DFT results

Q: What does HSE06 give for ordered Mg0.4Cd0.2Hg0.2Zn0.2S [Cm]?
A: The compression modulus is 62 GPa.

Q: What does LDA give for CdGaSbTe [R3m]?
A: The volume is 30 Å3/atom.

Q: What does PET-OMAD-S (machine-learned potential) give for ordered Mg0.25Zn0.75Se0.5Te0.5 [Amm2]?
A: The volume is 26 Å3/atom.

Q: What does PBEsol give for Sr3Ti2PbO9 [P-3m1]?
A: The effective mass of electrons is 0.56 m_0.

Q: What does PBEsol give for Hf3Ge3N8 [R-3m] (-3% biaxial strain in the (11-20) plane) (remark: without LO-TO splitting)?
A: The top zone-centre optical mode is 874 cm⁻¹.

Q: What does PBEsol give for AlCoCuNi [Pmmm]?
A: The theoretical bandgap energy is 0.0 eV.

Task: estimate the PBEsol result for HgSc4As4Se [R3m] (remark: doubtful).
Answer: effective mass of electrons 2.33 m_0

Task: estimate the rVV10 result for CaAgSeCl [R-3m] (+3% biaxial strain parallel to (0001)).
Answer: theoretical bandgap energy 1.4 eV

Task: estimate the rev-vdW-DF2 result for Sr2CaPbS4 [P2/m].
Answer: theoretical bandgap energy 2.3 eV

Q: What does PBEsol give for WCu4 [I4/mmm] (remark: doubtful)?
A: The near-Fermi-level density of states (DOS, window half-width ≈ 0.2 eV) is 0.462 states/eV per atom.

Q: What does PBEsol give for MgZrIrAl [F-43m]?
A: The compression modulus is 150 GPa.

Q: What does SevenNet-0 (machine-learned potential) give for FeNiZn2 [P4/mmm] (remark: doubtful: it relaxed to a cell whose proportions differ from the given one's by over 8%)?
A: The lowest Γ-point phonon frequency excluding acoustic modes (imaginary reported as negative) is 102.5 cm⁻¹.